Computed values

compound & space group & functional & formation energy [eV per atom] \\
\hline
BiScInN3 & I4mm & PBEsol & -0.28 \\